Within B2GP-PLYP-D3(BJ)//ωB97X-D3(BJ), gas-phase dissociative attachment (e + TaF4(NiPr2) → NiPr2⁻ + TaF4) (remark: not checked against measurements) is found to have a thermochemical threshold E_th(0 K) of 3.26 eV.
the gas-phase ion-pair formation e⁻ + AlCl2(OtBu) → AlCl2⁻ + OtBu⁺ (rearranged) + e⁻ was studied in CCSD(T)//ωB97X-D3(BJ) (remark: not checked against measurements), where its thermochemical threshold E_th(0 K) equals 8.63 eV.
Within r²SCAN-D4//ωB97X-D3(BJ), the gas-phase dissociative ionization e⁻ + CoCp(C2Me2)(CO) → Co(C2Me2)(CO) + Cp⁺ + 2 e⁻ (C2Me2: 2-butyne) (remark: not checked against measurements; the double hybrid and the other functionals disagree) is found to have a thermochemical threshold E_th(0 K) of 11.29 eV.
Within r²SCAN-D4//ωB97X-D3(BJ), the gas-phase dissociative electron attachment e⁻ + Ti(C5Me5)H3 → TiH3⁻ + C5Me5 (remark: not checked against measurements) is found to have a thermochemical threshold E_th(0 K) of 2.78 eV.
Within PBE0-D3(BJ)//ωB97X-D3(BJ), the gas-phase dissociative electron attachment e⁻ + NiH(iPr-amd) → NiH + iPr-amd⁻ (iPr-amd: N,N'-diisopropylacetamidinato) (remark: not checked against measurements) is found to have a thermochemical threshold E_th(0 K) of 1.24 eV.
the gas-phase dissociative ionization e⁻ + W(NtBu)2(NMe2)2 → W(NtBu)2(NMe2) + NMe2⁺ (rearranged) + 2 e⁻ was studied in r²SCAN-D4//ωB97X-D3(BJ) (remark: not checked against measurements), where its thermochemical threshold E_th(0 K) equals 9.52 eV.
Within PBE0-D3(BJ)//ωB97X-D3(BJ), the gas-phase dissociative electron attachment e⁻ + Ge(Me-amd)2 → Ge(Me-amd)⁻ (rearranged) + Me-amd (Me-amd: N,N'-dimethylacetamidinato) (remark: not checked against measurements) is found to have a thermochemical threshold E_th(0 K) of 2.93 eV.
Within PBE0-D3(BJ)//ωB97X-D3(BJ), the gas-phase dissociative ionization e⁻ + Ti(GeH3)(NMe2)3 → Ti(NMe2)3⁺ + GeH3 + 2 e⁻ (remark: not checked against measurements) is found to have a thermochemical threshold E_th(0 K) of 8.07 eV.
the gas-phase dissociative electron attachment e⁻ + CoCp(C2Me2) → Co(C2Me2)⁻ + Cp (C2Me2: 2-butyne) was studied in r²SCAN-D4//ωB97X-D3(BJ) (remark: not checked against measurements; a ground state's spin is unsure), where its thermochemical threshold E_th(0 K) equals 3.48 eV.
Within CCSD(T)//ωB97X-D3(BJ), the gas-phase dissociative electron attachment e⁻ + GaF3(NCMe) → GaF2(NCMe)⁻ (as loosely held pieces) + F (NCMe: acetonitrile) (remark: not checked against measurements) is found to have a thermochemical threshold E_th(0 K) of 2.88 eV.
Within ωB97M-V//ωB97X-D3(BJ), the gas-phase dissociative ionization e⁻ + LaH(NEtMe)2 → La(NEtMe)2⁺ (rearranged) + H + 2 e⁻ (remark: not checked against measurements) is found to have a thermochemical threshold E_th(0 K) of 7.41 eV.
Within r²SCAN-D4//ωB97X-D3(BJ), the gas-phase dissociative electron attachment e⁻ + As(NHMe)3 → As(NHMe)2⁻ + NHMe (remark: not checked against measurements) is found to have a thermochemical threshold E_th(0 K) of 1.79 eV.
Within B2GP-PLYP-D3(BJ)//ωB97X-D3(BJ), the gas-phase dissociative electron attachment e⁻ + SbCl2(OiPr) → SbCl2 + OiPr⁻ (remark: not checked against measurements) is found to have a thermochemical threshold E_th(0 K) of 1.50 eV.
Within ωB97M-V//ωB97X-D3(BJ), the gas-phase dissociative ionization e⁻ + ScCl2(NEt2) → ScCl2⁺ + NEt2 + 2 e⁻ (remark: not checked against measurements) is found to have a thermochemical threshold E_th(0 K) of 10.98 eV.
Within ωB97M-V//ωB97X-D3(BJ), the gas-phase dissociative electron attachment e⁻ + CoCp(chd) → Co(chd)⁻ + Cp (chd: 1,3-cyclohexadiene) (remark: not checked against measurements; the double hybrid and the other functionals disagree; a ground state's spin is unsure) is found to have a thermochemical threshold E_th(0 K) of 3.70 eV.
Within r²SCAN-D4//ωB97X-D3(BJ), the gas-phase dissociative electron attachment e⁻ + CrO2H(NMe2) → CrO2(NMe2) + H⁻ (remark: not checked against measurements; the double hybrid and the other functionals disagree) is found to have a thermochemical threshold E_th(0 K) of 1.81 eV.
the gas-phase dissociative ionization e⁻ + CoEt(CO)4 → CoEt(CO)3⁺ + CO + 2 e⁻ was studied in B2GP-PLYP-D3(BJ)//ωB97X-D3(BJ) (remark: not checked against measurements; the double hybrid and the other functionals disagree; spin-contaminated), where its thermochemical threshold E_th(0 K) equals 9.75 eV.
Within PBE0-D3(BJ)//ωB97X-D3(BJ), the gas-phase dissociative electron attachment e⁻ + MnCp(CO)(PF3) → MnCp(CO) + PF3⁻ (remark: not checked against measurements; a ground state's spin is unsure) is found to have a thermochemical threshold E_th(0 K) of 1.07 eV.
the gas-phase ion-pair formation e⁻ + As(NEt2)2(OH) → As(NEt2)(OH)⁻ + NEt2⁺ (rearranged) + e⁻ was studied in ωB97M-V//ωB97X-D3(BJ) (remark: not checked against measurements), where its thermochemical threshold E_th(0 K) equals 6.71 eV.
Within r²SCAN-D4//ωB97X-D3(BJ), the gas-phase dissociative ionization e⁻ + Ti(OMe)4(SMe2) → Ti(OMe)4 + Me2S⁺ + 2 e⁻ (remark: not checked against measurements) is found to have a thermochemical threshold E_th(0 K) of 8.71 eV.
Within PBE0-D3(BJ)//ωB97X-D3(BJ), the gas-phase dissociative ionization e⁻ + BMe2(NiPr2) → BMe(NiPr2)⁺ + CH3 + 2 e⁻ (remark: not checked against measurements) is found to have a thermochemical threshold E_th(0 K) of 9.33 eV.
the gas-phase dissociative electron attachment e⁻ + NiF(iPr-amd) → Ni(iPr-amd) + F⁻ (iPr-amd: N,N'-diisopropylacetamidinato) was studied in PBE0-D3(BJ)//ωB97X-D3(BJ) (remark: not checked against measurements), where its thermochemical threshold E_th(0 K) equals 1.79 eV.
Within r²SCAN-D4//ωB97X-D3(BJ), the gas-phase dissociative ionization e⁻ + Zr(OMe)4(PH3) → Zr(OMe)4⁺ + PH3 + 2 e⁻ (remark: not checked against measurements) is found to have a thermochemical threshold E_th(0 K) of 8.77 eV.
Within B2GP-PLYP-D3(BJ)//ωB97X-D3(BJ), the gas-phase ion-pair formation e⁻ + LaCl2(OSiMe3) → LaCl2⁺ + OSiMe3⁻ + e⁻ (remark: not checked against measurements) is found to have a thermochemical threshold E_th(0 K) of 8.78 eV.
the gas-phase dissociative ionization e⁻ + Co(CO)(NO)(NMe3) → Co(NO)(NMe3)⁺ + CO + 2 e⁻ was studied in r²SCAN-D4//ωB97X-D3(BJ) (remark: not checked against measurements; a ground state's spin is unsure), where its thermochemical threshold E_th(0 K) equals 7.89 eV.
the gas-phase dissociative ionization e⁻ + AlMe2(NHtBu) → AlMe(NHtBu)⁺ + CH3 + 2 e⁻ was studied in CCSD(T)//ωB97X-D3(BJ) (remark: not checked against measurements), where its thermochemical threshold E_th(0 K) equals 9.45 eV.
the gas-phase dissociative electron attachment e⁻ + As(OH)(OiPr)2 → As(OH)(OiPr) + OiPr⁻ was studied in r²SCAN-D4//ωB97X-D3(BJ) (remark: not checked against measurements), where its thermochemical threshold E_th(0 K) equals 1.58 eV.
Within r²SCAN-D4//ωB97X-D3(BJ), the gas-phase ion-pair formation e⁻ + WCl5(NMe3) → WCl5⁻ + NMe3⁺ + e⁻ (remark: not checked against measurements) is found to have a thermochemical threshold E_th(0 K) of 5.34 eV.
Within B2GP-PLYP-D3(BJ)//ωB97X-D3(BJ), the gas-phase dissociative electron attachment e⁻ + Mo(vtms)(CO)5 → Mo(vtms)(CO)4⁻ + CO (vtms: vinyltrimethylsilane) (remark: not checked against measurements) is found to have a thermochemical threshold E_th(0 K) of -0.28 eV.
Within CCSD(T)//ωB97X-D3(BJ), the gas-phase dissociative ionization e⁻ + TiH(vinyl)3 → TiH(vinyl)2⁺ + C2H3 + 2 e⁻ (remark: not checked against measurements; some of this molecule's thresholds have a large triples correction) is found to have a thermochemical threshold E_th(0 K) of 9.74 eV.
the gas-phase dissociative electron attachment e⁻ + YCp2Br → YCpBr + Cp⁻ was studied in ωB97M-V//ωB97X-D3(BJ) (remark: not checked against measurements), where its thermochemical threshold E_th(0 K) equals 2.82 eV.
the gas-phase dissociative ionization e⁻ + MgCp(NEt2) → Mg(NEt2)⁺ (rearranged) + Cp + 2 e⁻ was studied in ωB97M-V//ωB97X-D3(BJ) (remark: not checked against measurements), where its thermochemical threshold E_th(0 K) equals 10.17 eV.